First-principles data

Calculations on aluminum trifluoride [Cmmm] with r²SCAN yield a density ρ of 2.97 g/cm3, a signed distance to the hull of all other phases (positive above) of 17 meV per atom and a cohesive energy of 5.41 eV per atom. Measurements on AlF3 (R-3c) find a density of 3.197 g/cm³ (293 K) and a cohesive energy of 5.35 eV per atom (heats of formation).
Calculations on BaAlSnBi [I4/mmm] with PBE yield a density ρ of 6.31 g/cm3, a signed distance to the hull of all other phases (positive above) of 45 meV per atom, a cohesive energy of 3.19 eV per atom and a DOS at the Fermi level of 0.32 per eV per atom.
With r2SCAN+D4, we obtain for (CH4O)(Cl2) [P2_1] a density ρ of 1.46 g/cm3 and a signed distance to the hull of all other phases (positive above) of 339 meV per atom.
Calculations on PbRuO3 [Imma] with r²SCAN yield a density ρ of 9.57 g/cm3, a signed distance to the hull of all other phases (positive above) of 101 meV per atom, a cohesive energy of 4.66 eV per atom and a DOS at the Fermi level of 0.30 per eV per atom.
Calculations on Bi4NiCoO8 [P4cc] with r2SCAN+U yield a density ρ of 8.47 g/cm3 and a signed distance to the hull of all other phases (positive above) of 47 meV per atom.
With r2SCAN+rVV10, we obtain for Y6Co2Bi [Immm] a density ρ of 6.10 g/cm3, a signed distance to the hull of all other phases (positive above) of 53 meV per atom, a cohesive energy of 4.56 eV per atom and a DOS at the Fermi level of 0.52 per eV per atom.
With r²SCAN, we obtain for KLi4Br5 [I-4] a density ρ of 2.72 g/cm3, a signed distance to the hull of all other phases (positive above) of 41 meV per atom and a cohesive energy of 3.13 eV per atom.
With PBE, we obtain for AlCrO3 [R3c] a density ρ of 4.51 g/cm3, a signed distance to the hull of all other phases (positive above) of 35 meV per atom and a cohesive energy of 5.83 eV per atom.
With r²SCAN, we obtain for PbMnF6 [R-3m] a density ρ of 6.15 g/cm3, a signed distance to the hull of all other phases (positive above) of -121 meV per atom and a cohesive energy of 4.11 eV per atom.
With r²SCAN, we obtain for ZrIr3B [Pm-3m] a density ρ of 15.78 g/cm3, a signed distance to the hull of all other phases (positive above) of 193 meV per atom, a cohesive energy of 7.27 eV per atom and a DOS at the Fermi level of 0.07 per eV per atom.
With r2SCAN+U+rVV10, we obtain for Pb2FeWO6 [Pnma] a density ρ of 9.42 g/cm3 and a signed distance to the hull of all other phases (positive above) of -9 meV per atom.
With r2SCAN+rVV10, we obtain for Be4Si2O7(OH)2 [Cmc21] a density ρ of 2.66 g/cm3, a signed distance to the hull of all other phases (positive above) of -5 meV per atom and a cohesive energy of 5.97 eV per atom. In the lab, Be4Si2O7(OH)2 (Cmc21) shows a density of 2.6 g/cm³ (bertrandite, from specific gravity).
With r²SCAN, we obtain for CsTlSn2Po6 [P1] a density ρ of 6.91 g/cm3, a signed distance to the hull of all other phases (positive above) of 42 meV per atom and a cohesive energy of 2.52 eV per atom.
Calculations on Li2Ba3O4 [C2/c] with r²SCAN yield a density ρ of 5.45 g/cm3, a signed distance to the hull of all other phases (positive above) of 89 meV per atom and a cohesive energy of 4.70 eV per atom.
Calculations on Tl2IBr [P4/mmm] with r2SCAN+rVV10 yield a density ρ of 6.51 g/cm3 and a cohesive energy of 2.70 eV per atom.
With PBE, we obtain for Cr2B5 [P-6m2] a density ρ of 4.92 g/cm3, a signed distance to the hull of all other phases (positive above) of 47 meV per atom, a cohesive energy of 5.98 eV per atom and a DOS at the Fermi level of 0.39 per eV per atom.
Calculations on K2Co(CO3)2 [P-1] with r2SCAN+rVV10 yield a density ρ of 3.32 g/cm3, a signed distance to the hull of all other phases (positive above) of 6 meV per atom and a cohesive energy of 5.29 eV per atom.
Calculations on FeOCl-type zirconium nitride bromide with r2SCAN+D3 yield a density ρ of 4.76 g/cm3 and a signed distance to the hull of all other phases (positive above) of 40 meV per atom.
Calculations on K2Cu3Mn3O12 [P2] with r2SCAN+U yield a density ρ of 3.78 g/cm3 and a signed distance to the hull of all other phases (positive above) of 37 meV per atom.
With r2SCAN+rVV10, we obtain for Ba4NI2Cl3 [C2] a density ρ of 4.18 g/cm3 and a cohesive energy of 4.23 eV per atom.
Calculations on Cs2K2Au2O [I4/mmm] with r²SCAN yield a density ρ of 5.00 g/cm3, a signed distance to the hull of all other phases (positive above) of 0 meV per atom and a cohesive energy of 2.53 eV per atom.
With r2SCAN+rVV10, we obtain for anti-Ruddlesden–Popper Ba4As2O a density ρ of 5.23 g/cm3 and a cohesive energy of 4.36 eV per atom.
Calculations on MgMn2H4 [Fd-3m] with r²SCAN yield a density ρ of 3.98 g/cm3, a cohesive energy of 2.56 eV per atom and a DOS at the Fermi level of 0.287 per eV per atom.
With PBE, we obtain for Ti4MoAl3 [Im-3m] a density ρ of 4.74 g/cm3, a cohesive energy of 5.04 eV per atom and a DOS at the Fermi level of 1.15 per eV per atom.
Calculations on zirconium chloronitride [P2_13] with r2SCAN+rVV10 yield a density ρ of 4.87 g/cm3, a signed distance to the hull of all other phases (positive above) of 304 meV per atom and a cohesive energy of 5.91 eV per atom.
With r2SCAN+rVV10, we obtain for MnBr3 [R-3c] a density ρ of 4.79 g/cm3, a cohesive energy of 2.84 eV per atom and a DOS at the Fermi level of 0.294 per eV per atom.
With r²SCAN, we obtain for BaPbNi2O6 [P312] a density ρ of 6.24 g/cm3, a signed distance to the hull of all other phases (positive above) of 80 meV per atom and a cohesive energy of 4.56 eV per atom.
Calculations on RbNiO2 [Pna21] with r2SCAN+U yield a density ρ of 4.51 g/cm3 and a signed distance to the hull of all other phases (positive above) of 64 meV per atom.
With r²SCAN, we obtain for MgBeH4 [Cmcm] a density ρ of 1.16 g/cm3, a signed distance to the hull of all other phases (positive above) of 12 meV per atom and a cohesive energy of 2.64 eV per atom.
With r2SCAN+D3, we obtain for tantalum disulphide [R-3m] a density ρ of 6.97 g/cm3 and a DOS at the Fermi level of 0.52 per eV per atom. In experiments on TaS2 (β, hexagonal), the density is 7.05 g/cm³.
With r2SCAN+U, we obtain for Cs2Co2O5 [C2] a density ρ of 4.11 g/cm3 and a signed distance to the hull of all other phases (positive above) of 100 meV per atom.
Calculations on potassium monoferrite [P2_12_12_1] with r2SCAN+U+rVV10 yield a density ρ of 3.44 g/cm3.